Computed values

With BEEF-vdW, on RPBE's structures, we obtain for the (11-20) surface of SmMgPt [P-62m] an adsorption energy of N by BEEF-vdW of -1.72 eV.